Calculations on orthorhombic YMg<sub>4</sub>Ag [Pmma] with r²SCAN yield a plasma frequency of 3.98 eV, a rms Fermi velocity of 5.36 ×10⁵ m/s, a resistivity times mean free path of 18.0 ×10⁻¹⁶ Ω m², a lowest plasma frequency of 3.32 eV, a highest plasma frequency of 4.71 eV and a resistivity times mean free path along best axis of 14.1 ×10⁻¹⁶ Ω m². Calculations on monoclinic In<sub>2</sub>GaF<sub>8</sub> [C2/m] with r²SCAN yield a plasma frequency of 2.64 eV, a rms Fermi velocity of 6.01 ×10⁵ m/s, a resistivity times mean free path of 43.6 ×10⁻¹⁶ Ω m², a lowest plasma frequency of 2.05 eV, a highest plasma frequency of 3.38 eV and a resistivity times mean free path along best axis of 27.9 ×10⁻¹⁶ Ω m².